Relaxed structures from a DFT study of Cl substituting for Si at the metastable form of the coincidence interface of C54 TiSi2(001) with N-terminated TiN(111)

They can include metastable forms and reference structures, such as a clean host or a free molecule. Learned potentials proposed many of the starting structures, and made any amorphous part.

A periodic cell (ClN76Si79Ti97), relaxed in r2SCAN with the first 59 atoms held:
253
Lattice="11.873 4.1324 0 2.3153 12.3972 0 0.2345 0.0124 21.0248" pbc="T T T"
Ti 6.356 7.856 17.347
Ti 3.435 8.077 17.347
Ti 5.11 10.427 17.323
Ti 6.681 12.847 17.29
Ti 1.513 0.639 17.364
Ti 5.979 2.877 17.383
Ti 3.102 3.053 17.412
Ti 10.534 5.026 17.408
Ti 7.616 5.262 17.356
Ti 4.733 5.464 17.391
Ti 12.098 7.407 17.391
Ti 9.21 7.651 17.359
Ti 10.799 10.035 17.421
Ti 7.928 10.238 17.39
Ti 2.23 10.663 17.45
Ti 9.538 12.677 17.424
Ti 11.206 15.053 17.409
Ti 1.791 5.681 17.458
Ti 12.423 12.433 17.457
N 4.486 2.087 18.432
N 7.726 6.929 18.438
N 1.609 2.26 18.488
N 6.113 4.529 18.548
N 10.602 6.675 18.456
N 1.984 7.333 18.47
N 6.452 9.472 18.51
N 5.291 12.108 18.544
N 3.703 9.65 18.623
N 10.833 11.763 18.592
N 7.948 11.984 18.611
N 9.711 14.342 18.601
N 14.264 16.41 18.648
N 9.004 4.4 18.669
N 12.093 9.033 18.698
N 9.258 9.31 18.657
N 12.606 14.183 18.709
N 4.814 7.095 19.03
N 3.217 4.712 19.062
Si 6.618 12.36 19.894
Si 4.128 8.533 19.989
Ti 9.077 11.016 20.009
Ti 4.155 11.219 19.973
Si 8.97 5.514 20.142
Si 1.839 1.852 20.22
Ti 4.311 2.91 20.194
Si 4.253 5.746 20.193
Ti 6.744 7.011 20.166
Ti 11.431 7.12 20.215
Si 9.136 8.355 20.225
Si 6.536 9.832 20.239
Si 9.004 14.188 20.235
Ti 11.276 15.274 20.156
Si 6.627 4.293 20.251
Si 11.645 4.557 20.297
Si 11.561 9.672 20.328
Si 11.361 12.067 20.288
Si 13.204 13.62 20.29
Si 1.997 4.238 20.426
Ti 1.834 7.019 20.368
Ti 7.578 9.049 1.243
Ti 2.789 9.056 1.208
Si 7.55 11.786 1.205
Ti 5.242 13.239 1.185
Ti 9.931 13.191 1.244
Ti 9.976 4.935 1.296
Ti 5.225 4.976 1.306
Si 5.19 7.697 1.301
Si 9.967 10.399 1.329
Si 5.201 10.56 1.273
Si 2.757 11.764 1.288
Si 5.265 2.248 1.381
Si 0.545 2.257 1.425
Si 7.553 3.536 1.372
Si 2.882 3.579 1.405
Si 2.911 6.326 1.379
Si 7.673 6.35 1.371
Si 9.941 7.634 1.403
Si 12.338 14.661 1.358
Ti 12.39 9.078 1.458
Si 12.281 11.757 1.511
Si 2.876 2.178 3.446
Ti 5.202 9.102 3.392
Si 2.853 10.468 3.443
Si 7.612 10.47 3.378
Si 5.129 11.833 3.374
Si 9.938 11.793 3.41
Ti 7.545 13.186 3.39
Ti 0.467 0.789 3.463
Si 5.214 3.545 3.491
Si 9.929 3.555 3.514
Ti 7.61 4.94 3.506
Ti 2.85 4.962 3.508
Si 10.015 6.321 3.504
Si 5.266 6.373 3.454
Si 2.785 7.716 3.456
Si 7.587 7.676 3.457
Si 12.306 7.659 3.534
Ti 9.978 9.063 3.499
Ti 12.298 13.233 3.52
Si 9.964 14.595 3.482
Si 12.381 10.468 3.565
Si 8.798 12.46 5.443
Si 6.429 8.424 5.52
Si 3.979 9.732 5.54
Ti 6.376 11.18 5.515
Si 4.045 12.565 5.549
Si 4.005 1.478 5.551
Ti 1.689 2.903 5.609
Si 8.826 4.233 5.646
Si 4.081 4.274 5.599
Si 6.354 5.606 5.621
Ti 4.021 7.04 5.591
Si 8.721 9.781 5.563
Ti 11.106 11.134 5.623
Ti 13.515 15.268 5.648
Ti 6.414 2.851 5.687
Si 1.626 5.595 5.667
Si 11.166 5.606 5.666
Ti 8.79 6.999 5.652
Si 1.688 8.419 5.66
Si 11.167 8.409 5.674
Si 11.058 13.825 5.676
Si 1.724 1.508 7.634
Si 6.361 9.771 7.597
Ti 4.02 11.113 7.636
Ti 4.075 2.905 7.699
Si 3.916 5.592 7.653
Ti 6.353 7.068 7.684
Si 8.495 8.492 7.657
Ti 8.684 11.152 7.746
Si 11.335 4.266 7.822
Si 8.854 5.503 7.826
Ti 1.685 6.965 7.787
Ti 11.151 7.046 7.819
Si 4.108 8.396 7.805
Si 11.364 9.751 7.771
Si 11.244 12.4 7.805
Si 6.229 12.509 7.761
Ti 11.039 15.245 7.809
Si 1.65 4.212 7.918
Si 6.479 4.495 7.88
Si 13.36 13.892 7.857
Cl 8.691 14.032 7.966
Si 9.708 9.258 9.445
Si 8.009 6.915 9.534
Si 3.183 9.711 9.524
Si 5.82 10.993 9.688
Si 5.648 8.107 9.825
Ti 4.947 5.474 9.912
Ti 3.736 12.833 9.861
Ti 10.408 5.056 10.04
Si 9.477 11.753 10.041
Ti 12.448 12.51 10.041
Ti 6.04 2.915 10.072
Si 3.212 3.088 10.064
Si 1.78 5.77 10.111
Si 12.092 7.425 10.15
Si 11.198 15.081 10.294
N 6.232 9.521 10.776
N 1.674 2.421 10.912
N 3.167 4.748 10.912
N 4.45 2.226 11.141
N 4.9 7.139 11.117
N 12.358 9.002 11.058
N 10.891 11.731 11.124
N 5.215 12.061 11.057
N 11.848 4.125 11.153
N 9.01 4.228 11.235
N 6.125 4.516 11.189
N 10.759 6.718 11.195
N 7.795 6.922 11.23
N 1.887 7.248 11.176
N 9.411 9.285 11.18
N 3.476 9.684 11.233
N 8.187 11.917 11.225
N 12.451 14.139 11.222
N 9.758 14.369 11.185
Ti 3.065 1.356 12.34
Ti 7.882 8.603 12.321
Ti 6.613 11.203 12.311
Ti 3.66 11.392 12.342
Ti 8.178 13.593 12.33
Ti 7.485 3.652 12.447
Ti 9.167 5.975 12.385
Ti 6.263 6.156 12.385
Ti 3.325 6.449 12.37
Ti 10.725 8.348 12.41
Ti 4.916 8.797 12.379
Ti 2.021 8.982 12.387
Ti 12.259 10.742 12.438
Ti 12.771 15.748 12.442
Ti 4.616 3.836 12.478
Ti 1.764 4.024 12.504
Ti 12.035 5.725 12.473
Ti 9.483 10.945 12.482
Ti 10.989 13.374 12.491
N 1.535 0.66 13.62
N 5.996 2.862 13.645
N 3.118 3.05 13.643
N 4.727 5.49 13.639
N 9.226 7.65 13.621
N 6.346 7.864 13.591
N 3.438 8.06 13.629
N 7.938 10.231 13.611
N 5.076 10.448 13.58
N 6.7 12.848 13.598
N 10.529 5.031 13.657
N 7.647 5.269 13.667
N 1.845 5.68 13.65
N 12.133 7.428 13.655
N 10.836 10.01 13.696
N 2.207 10.647 13.66
N 12.421 12.4 13.668
N 9.552 12.645 13.686
N 11.204 15.04 13.697
Ti 8.064 11.905 14.835
Ti 5.177 12.101 14.821
Ti 4.488 2.157 14.862
Ti 1.631 2.349 14.89
Ti 9.025 4.304 14.9
Ti 6.115 4.531 14.929
Ti 3.242 4.744 14.911
Ti 10.637 6.701 14.896
Ti 7.716 6.919 14.851
Ti 4.848 7.107 14.86
Ti 1.958 7.304 14.926
Ti 12.223 9.084 14.914
Ti 9.334 9.314 14.88
Ti 6.456 9.512 14.863
Ti 3.577 9.72 14.871
Ti 12.582 14.063 14.932
Ti 9.69 14.318 14.919
Ti 14.202 16.462 14.919
Ti 10.958 11.688 14.968
N 2.997 1.402 16.099
N 7.511 3.58 16.144
N 12.01 5.739 16.135
N 9.128 5.974 16.133
N 6.213 6.185 16.134
N 10.721 8.383 16.146
N 7.825 8.579 16.105
N 4.961 8.769 16.089
N 6.576 11.172 16.069
N 3.71 11.372 16.137
N 8.184 13.594 16.107
N 4.602 3.808 16.15
N 1.738 4.017 16.159
N 3.337 6.389 16.17
N 2.073 8.993 16.165
N 12.329 10.748 16.199
N 9.425 10.986 16.17
N 11.06 13.376 16.178
N 12.714 15.739 16.17

A periodic cell (ClN76Si79Ti97), relaxed in r2SCAN with the first 59 atoms held:
253
Lattice="11.873 4.1324 0 2.3153 12.3972 0 0.2345 0.0124 21.0248" pbc="T T T"
Ti 6.356 7.856 17.347
Ti 3.435 8.077 17.347
Ti 5.11 10.427 17.323
Ti 6.681 12.847 17.29
Ti 1.513 0.639 17.364
Ti 5.979 2.877 17.383
Ti 3.102 3.053 17.412
Ti 10.534 5.026 17.408
Ti 7.616 5.262 17.356
Ti 4.733 5.464 17.391
Ti 12.098 7.407 17.391
Ti 9.21 7.651 17.359
Ti 10.799 10.035 17.421
Ti 7.928 10.238 17.39
Ti 2.23 10.663 17.45
Ti 9.538 12.677 17.424
Ti 11.206 15.053 17.409
Ti 1.791 5.681 17.458
Ti 12.423 12.433 17.457
N 4.486 2.087 18.432
N 7.726 6.929 18.438
N 1.609 2.26 18.488
N 6.113 4.529 18.548
N 10.602 6.675 18.456
N 1.984 7.333 18.47
N 6.452 9.472 18.51
N 5.291 12.108 18.544
N 3.703 9.65 18.623
N 10.833 11.763 18.592
N 7.948 11.984 18.611
N 9.711 14.342 18.601
N 14.264 16.41 18.648
N 9.004 4.4 18.669
N 12.093 9.033 18.698
N 9.258 9.31 18.657
N 12.606 14.183 18.709
N 4.814 7.095 19.03
N 3.217 4.712 19.062
Si 6.618 12.36 19.894
Si 4.128 8.533 19.989
Ti 9.077 11.016 20.009
Ti 4.155 11.219 19.973
Si 8.97 5.514 20.142
Si 1.839 1.852 20.22
Ti 4.311 2.91 20.194
Si 4.253 5.746 20.193
Ti 6.744 7.011 20.166
Ti 11.431 7.12 20.215
Si 9.136 8.355 20.225
Si 6.536 9.832 20.239
Si 9.004 14.188 20.235
Ti 11.276 15.274 20.156
Si 6.627 4.293 20.251
Si 11.645 4.557 20.297
Si 11.561 9.672 20.328
Si 11.361 12.067 20.288
Si 13.204 13.62 20.29
Si 1.997 4.238 20.426
Ti 1.834 7.019 20.368
Ti 2.791 9.046 1.205
Ti 7.586 9.048 1.246
Si 7.553 11.789 1.213
Ti 5.244 13.228 1.177
Ti 9.981 4.924 1.293
Ti 5.228 4.969 1.293
Si 5.198 7.688 1.296
Si 9.975 10.419 1.346
Si 5.207 10.553 1.27
Si 2.764 11.751 1.282
Ti 9.934 13.173 1.25
Si 12.339 14.652 1.348
Si 0.532 2.223 1.403
Si 5.271 2.224 1.382
Si 7.56 3.522 1.359
Si 2.891 3.566 1.398
Si 2.914 6.319 1.372
Si 7.682 6.341 1.362
Si 9.953 7.627 1.407
Ti 12.396 9.075 1.448
Si 12.279 11.742 1.513
Ti 0.496 0.765 3.449
Si 2.917 2.149 3.436
Si 5.295 6.352 3.44
Si 2.806 7.705 3.447
Si 7.617 7.663 3.449
Ti 5.223 9.086 3.38
Si 2.879 10.454 3.438
Si 7.642 10.476 3.379
Si 5.159 11.818 3.369
Ti 7.597 13.171 3.427
Si 5.234 3.545 3.458
Si 9.965 3.534 3.505
Ti 2.873 4.948 3.496
Ti 7.638 4.921 3.487
Si 10.037 6.296 3.508
Si 12.406 7.629 3.467
Ti 9.992 9.06 3.494
Si 9.937 11.782 3.481
Ti 12.34 13.221 3.498
Si 10.004 14.575 3.453
Si 12.381 10.464 3.574
Si 11.229 8.196 5.468
Si 6.444 8.376 5.496
Si 4 9.707 5.527
Ti 6.406 11.159 5.508
Si 4.086 12.53 5.533
Si 4.067 1.48 5.556
Ti 1.713 2.86 5.599
Ti 6.45 2.858 5.59
Si 8.858 4.226 5.625
Si 4.117 4.258 5.585
Si 1.668 5.555 5.631
Si 6.393 5.559 5.6
Ti 4.044 7.013 5.572
Si 1.697 8.374 5.645
Si 8.678 9.742 5.559
Si 8.816 12.562 5.644
Si 11.097 13.847 5.636
Si 11.209 5.525 5.673
Ti 8.819 6.986 5.664
Ti 11.134 11.095 5.713
Ti 13.544 15.232 5.655
Si 6.366 9.699 7.52
Si 1.806 1.453 7.627
Si 3.912 5.585 7.642
Ti 6.311 6.987 7.642
Ti 4.109 11.101 7.63
Ti 4.113 2.88 7.714
Ti 1.541 6.868 7.72
Ti 11.239 7.02 7.729
Si 11.368 4.203 7.838
Si 6.492 4.262 7.842
Si 8.862 5.514 7.83
Si 4.034 8.366 7.771
Si 8.532 8.379 7.76
Ti 8.773 11.054 7.764
Si 6.469 12.541 7.75
Si 11.088 12.68 7.809
Si 8.733 13.889 7.834
Ti 11.144 15.265 7.803
Si 1.841 4.106 7.9
Cl 11.107 9.754 7.907
Si 13.46 13.791 7.857
Si 7.898 6.828 9.562
Si 3.278 9.755 9.552
Si 5.79 11.093 9.612
Si 5.533 8.095 9.728
Si 8.314 9.586 9.83
Ti 4.984 5.459 9.901
Ti 3.706 12.847 9.867
Ti 10.381 5.064 10.003
Si 9.402 11.947 10.02
Ti 12.469 12.531 10.028
Ti 6.018 2.834 10.062
Si 3.209 3.092 10.063
Si 1.763 5.783 10.093
Si 12.077 7.416 10.13
Si 11.189 15.085 10.289
N 6.517 9.546 10.49
N 1.659 2.426 10.896
N 3.156 4.761 10.884
N 12.326 9.011 11.018
N 5.219 12.05 11.049
N 4.907 7.165 11.104
N 10.844 11.774 11.077
N 4.423 2.231 11.162
N 11.836 4.131 11.157
N 9 4.231 11.232
N 6.115 4.497 11.184
N 10.73 6.735 11.165
N 1.884 7.261 11.161
N 8.147 11.964 11.245
N 12.454 14.144 11.215
N 9.758 14.369 11.195
N 7.765 6.928 11.266
N 9.256 9.314 11.25
N 3.548 9.693 11.255
Ti 3.034 1.373 12.347
Ti 10.687 8.383 12.346
Ti 3.668 11.397 12.349
Ti 7.472 3.661 12.443
Ti 9.161 5.973 12.379
Ti 6.245 6.155 12.391
Ti 3.309 6.452 12.351
Ti 4.896 8.759 12.437
Ti 2.017 8.991 12.377
Ti 12.224 10.763 12.402
Ti 6.606 11.26 12.359
Ti 8.166 13.621 12.381
Ti 12.772 15.751 12.432
Ti 4.601 3.846 12.473
Ti 1.745 4.036 12.487
Ti 12.018 5.74 12.458
Ti 7.865 8.547 12.47
Ti 9.469 10.976 12.472
Ti 10.996 13.385 12.498
N 1.519 0.67 13.62
N 3.099 3.066 13.641
N 4.708 5.492 13.64
N 1.829 5.689 13.634
N 12.109 7.446 13.63
N 9.225 7.646 13.641
N 6.325 7.848 13.636
N 3.44 8.064 13.632
N 7.929 10.251 13.637
N 5.076 10.451 13.59
N 6.685 12.864 13.617
N 5.988 2.879 13.653
N 10.522 5.038 13.653
N 7.64 5.267 13.67
N 10.821 10.017 13.677
N 2.204 10.652 13.659
N 12.426 12.405 13.66
N 9.547 12.658 13.69
N 11.202 15.047 13.696
Ti 5.168 12.11 14.827
Ti 4.473 2.16 14.859
Ti 1.617 2.357 14.889
Ti 9.022 4.302 14.899
Ti 6.106 4.527 14.932
Ti 3.232 4.747 14.914
Ti 10.625 6.716 14.888
Ti 7.705 6.91 14.872
Ti 4.847 7.104 14.871
Ti 1.956 7.308 14.92
Ti 12.213 9.091 14.897
Ti 9.333 9.328 14.885
Ti 6.441 9.519 14.893
Ti 3.575 9.733 14.875
Ti 8.065 11.915 14.855
Ti 12.583 14.066 14.929
Ti 9.688 14.322 14.921
Ti 14.197 16.473 14.913
Ti 10.954 11.694 14.956
N 2.988 1.409 16.1
N 7.511 3.583 16.145
N 12.003 5.744 16.131
N 9.128 5.974 16.136
N 6.207 6.181 16.144
N 10.721 8.388 16.145
N 7.825 8.581 16.111
N 4.953 8.769 16.098
N 6.572 11.179 16.073
N 3.704 11.377 16.14
N 8.181 13.602 16.11
N 4.596 3.809 16.151
N 1.728 4.022 16.154
N 3.33 6.388 16.172
N 2.071 8.994 16.164
N 12.328 10.753 16.19
N 9.426 10.992 16.174
N 11.06 13.379 16.176
N 12.713 15.74 16.169

A periodic cell (N76Si80Ti97), relaxed in r2SCAN with the first 59 atoms held:
253
Lattice="11.873 4.1324 0 2.3153 12.3972 0 0.2345 0.0124 21.0248" pbc="T T T"
Ti 6.356 7.856 17.347
Ti 3.435 8.077 17.347
Ti 5.11 10.427 17.323
Ti 6.681 12.847 17.29
Ti 1.513 0.639 17.364
Ti 5.979 2.877 17.383
Ti 3.102 3.053 17.412
Ti 10.534 5.026 17.408
Ti 7.616 5.262 17.356
Ti 4.733 5.464 17.391
Ti 12.098 7.407 17.391
Ti 9.21 7.651 17.359
Ti 10.799 10.035 17.421
Ti 7.928 10.238 17.39
Ti 2.23 10.663 17.45
Ti 9.538 12.677 17.424
Ti 11.206 15.053 17.409
Ti 1.791 5.681 17.458
Ti 12.423 12.433 17.457
N 4.486 2.087 18.432
N 7.726 6.929 18.438
N 1.609 2.26 18.488
N 6.113 4.529 18.548
N 10.602 6.675 18.456
N 1.984 7.333 18.47
N 6.452 9.472 18.51
N 5.291 12.108 18.544
N 3.703 9.65 18.623
N 10.833 11.763 18.592
N 7.948 11.984 18.611
N 9.711 14.342 18.601
N 14.264 16.41 18.648
N 9.004 4.4 18.669
N 12.093 9.033 18.698
N 9.258 9.31 18.657
N 12.606 14.183 18.709
N 4.814 7.095 19.03
N 3.217 4.712 19.062
Si 6.618 12.36 19.894
Si 4.128 8.533 19.989
Ti 9.077 11.016 20.009
Ti 4.155 11.219 19.973
Si 8.97 5.514 20.142
Si 1.839 1.852 20.22
Ti 4.311 2.91 20.194
Si 4.253 5.746 20.193
Ti 6.744 7.011 20.166
Ti 11.431 7.12 20.215
Si 9.136 8.355 20.225
Si 6.536 9.832 20.239
Si 9.004 14.188 20.235
Ti 11.276 15.274 20.156
Si 6.627 4.293 20.251
Si 11.645 4.557 20.297
Si 11.561 9.672 20.328
Si 11.361 12.067 20.288
Si 13.204 13.62 20.29
Si 1.997 4.238 20.426
Ti 1.834 7.019 20.368
Ti 2.795 9.053 1.206
Ti 7.587 9.054 1.248
Si 7.554 11.79 1.216
Ti 5.246 13.235 1.184
Ti 9.938 13.184 1.245
Ti 9.983 4.934 1.296
Ti 5.23 4.977 1.296
Si 5.2 7.696 1.3
Si 9.974 10.425 1.344
Si 5.21 10.562 1.274
Si 2.768 11.761 1.287
Si 5.272 2.232 1.384
Si 0.55 2.252 1.419
Si 7.561 3.526 1.365
Si 2.89 3.572 1.403
Si 2.916 6.325 1.372
Si 7.68 6.352 1.367
Si 9.952 7.635 1.405
Si 12.343 14.661 1.351
Ti 12.399 9.075 1.457
Si 12.283 11.749 1.512
Si 2.901 2.165 3.444
Si 5.293 6.363 3.445
Ti 5.225 9.097 3.388
Si 2.88 10.463 3.442
Si 7.647 10.476 3.386
Si 5.162 11.829 3.377
Ti 7.589 13.18 3.428
Ti 0.492 0.784 3.452
Si 5.233 3.554 3.461
Si 9.961 3.551 3.512
Ti 7.634 4.929 3.49
Ti 2.87 4.958 3.496
Si 10.033 6.317 3.508
Si 12.334 7.648 3.528
Si 2.812 7.711 3.451
Si 7.62 7.673 3.456
Ti 9.999 9.067 3.497
Si 9.929 11.799 3.454
Ti 12.336 13.229 3.502
Si 10.006 14.579 3.465
Si 12.398 10.464 3.565
Si 6.464 8.395 5.506
Si 4.014 9.724 5.538
Ti 6.414 11.17 5.517
Si 4.076 12.548 5.538
Si 4.069 1.502 5.555
Ti 1.716 2.888 5.615
Ti 6.447 2.877 5.593
Si 8.857 4.233 5.636
Si 4.11 4.275 5.581
Si 6.391 5.574 5.604
Ti 4.056 7.032 5.582
Si 1.706 8.394 5.641
Si 11.206 8.402 5.645
Si 8.738 9.76 5.59
Ti 11.138 11.14 5.635
Si 8.817 12.573 5.636
Si 1.657 5.583 5.655
Si 11.206 5.577 5.652
Ti 8.81 6.994 5.672
Si 11.093 13.834 5.668
Ti 13.539 15.242 5.653
Si 6.408 9.703 7.539
Si 1.796 1.476 7.631
Si 3.928 5.582 7.637
Ti 6.376 7.005 7.642
Ti 4.111 11.113 7.63
Ti 4.08 2.906 7.706
Si 6.448 12.581 7.737
Si 11.362 4.223 7.821
Si 6.468 4.276 7.841
Si 8.828 5.516 7.841
Ti 1.631 6.938 7.752
Ti 11.228 6.972 7.758
Si 4.088 8.367 7.793
Si 8.912 8.46 7.781
Si 11.214 9.677 7.765
Ti 8.697 11.091 7.793
Si 11.096 12.484 7.819
Si 8.723 13.899 7.82
Ti 11.129 15.251 7.809
Si 1.668 4.22 7.923
Si 13.406 13.814 7.853
Si 3.255 9.758 9.526
Si 8.009 6.935 9.557
Si 5.83 11.093 9.601
Si 5.617 8.071 9.734
Si 8.311 9.574 9.826
Ti 4.966 5.451 9.902
Ti 3.717 12.85 9.866
Ti 10.383 5.051 10.012
Si 9.434 11.894 10.018
Ti 12.451 12.517 10.02
Ti 6.027 2.833 10.057
Si 3.184 3.102 10.063
Si 1.745 5.769 10.083
Si 12.079 7.431 10.126
Si 11.195 15.074 10.288
N 6.512 9.534 10.543
N 1.653 2.428 10.914
N 3.157 4.76 10.902
N 12.327 9.009 11.037
N 5.228 12.048 11.041
N 4.425 2.231 11.145
N 4.921 7.157 11.093
N 10.851 11.763 11.101
N 11.839 4.128 11.151
N 9.003 4.226 11.233
N 6.114 4.495 11.18
N 10.732 6.738 11.162
N 1.881 7.251 11.157
N 3.544 9.684 11.227
N 8.164 11.958 11.247
N 12.456 14.138 11.218
N 9.759 14.371 11.196
N 7.776 6.928 11.266
N 9.261 9.319 11.26
Ti 3.044 1.372 12.339
Ti 3.315 6.448 12.343
Ti 10.685 8.38 12.346
Ti 6.61 11.253 12.347
Ti 3.673 11.393 12.337
Ti 7.477 3.66 12.442
Ti 9.162 5.971 12.377
Ti 6.254 6.152 12.382
Ti 4.901 8.758 12.413
Ti 2.021 8.985 12.364
Ti 12.233 10.76 12.409
Ti 8.17 13.615 12.373
Ti 12.775 15.748 12.434
Ti 4.604 3.839 12.472
Ti 1.746 4.035 12.493
Ti 12.022 5.739 12.453
Ti 7.865 8.551 12.471
Ti 9.469 10.973 12.483
Ti 10.997 13.386 12.501
N 1.522 0.667 13.614
N 3.103 3.062 13.638
N 4.713 5.49 13.634
N 1.834 5.689 13.636
N 12.11 7.444 13.631
N 9.227 7.645 13.642
N 6.325 7.847 13.63
N 3.442 8.063 13.623
N 7.93 10.251 13.64
N 5.078 10.447 13.581
N 6.687 12.862 13.613
N 5.99 2.875 13.651
N 10.525 5.036 13.651
N 7.642 5.266 13.669
N 10.825 10.016 13.682
N 2.209 10.648 13.652
N 12.428 12.405 13.658
N 9.55 12.658 13.693
N 11.204 15.046 13.697
Ti 5.169 12.107 14.821
Ti 4.474 2.159 14.859
Ti 1.621 2.354 14.886
Ti 9.023 4.302 14.897
Ti 6.107 4.528 14.93
Ti 3.234 4.746 14.913
Ti 10.628 6.712 14.889
Ti 7.706 6.909 14.871
Ti 4.848 7.104 14.863
Ti 1.96 7.308 14.918
Ti 12.214 9.09 14.901
Ti 9.336 9.327 14.889
Ti 6.443 9.519 14.889
Ti 3.577 9.731 14.868
Ti 8.064 11.915 14.855
Ti 12.585 14.064 14.928
Ti 9.689 14.323 14.922
Ti 14.198 16.47 14.913
Ti 10.958 11.695 14.96
N 2.99 1.407 16.098
N 7.511 3.584 16.145
N 4.597 3.809 16.15
N 12.005 5.742 16.131
N 9.129 5.973 16.136
N 6.207 6.181 16.142
N 10.722 8.386 16.146
N 7.825 8.58 16.11
N 4.954 8.768 16.095
N 6.572 11.179 16.072
N 3.706 11.376 16.137
N 8.182 13.602 16.11
N 1.73 4.02 16.154
N 3.332 6.388 16.17
N 2.074 8.994 16.162
N 12.33 10.753 16.19
N 9.426 10.992 16.174
N 11.061 13.379 16.176
N 12.714 15.74 16.168
